formula & case & theory & remark & stable charge state for E$_F$ from E$_V$ to E$_C$ in SnO [e] \\
\hline
interstitial H near the interface of amorphous Al2O3 on SnO(001) & 5.3 Å into the SnO from interface 2, bonded to 1 O at charge +1, bonded to 2 Sn at charge -1 & HISS & one site in one model; shallow levels aren't counted & 1 \\